{"compound": "scandium orthotantalate", "space_group": "P-4m2, no. 115", "method": "PBE", "V/N [A^3/atom]": 10.7}
{"compound": "wurtzite cadmium(II) telluride", "lab value": "CdTe (F-43m): Poisson's ratio 0.4, Debye temperature 160 K (calorimetric, limit T to 0 K); CdTe (zincblende, F-43m): longitudinal speed of sound 3.4 km/s (300 K), transverse speed of sound 1.7 km/s (300 K)", "method": "AM05", "c33 [GPa]": 61.37, "c44 [GPa]": 10.28, "VRH Poisson's ratio": 0.345, "isotropic aggregate V_P [km s⁻¹]": 3.055, "shear sound speed (polycrystalline) [km s⁻¹]": 1.487, "Debye temperature Θ_D from the average sound velocity [K]": 151.8}
{"compound": "Ta2VOs", "space_group": "Fm-3m, no. 225", "method": "PBE", "bulk modulus B [GPa]": 248}
{"compound": "Mg2SSe", "space_group": "P-4m2, no. 115", "method": "PBE+D3(BJ)", "V/N [A^3/atom]": 24.0}
{"compound": "SnSiO4", "space_group": "I-4, no. 82", "system": "on the lattice of GeSiO4", "method": "MS2", "electron effective mass m* [m_e]": 0.53}
{"compound": "HfZr2TiO8", "space_group": "P-42m, no. 111", "system": "-1.5% biaxial strain in the (001) plane", "method": "PBE", "lattice parameter a [Å]": 5.025, "cell length c [Å]": 5.155, "density [g/cm^3]": 6.849, "mean nearest-neighbor separation [Å]": 1.997, "d_min(Ti–first shell) [Å]": 1.865, "largest Ti–ligand distance in the first coordination shell [Å]": 1.865}
{"compound": "LaLu3O6", "space_group": "P3m1, no. 156", "method": "PBEsol", "calculated minimum direct energy gap [eV]": 3.994}
{"compound": "Pt3NiGeSi3", "space_group": "Pm, no. 6", "system": "at 16 GPa", "method": "PBEsol", "V/N [A^3/atom]": 13.5}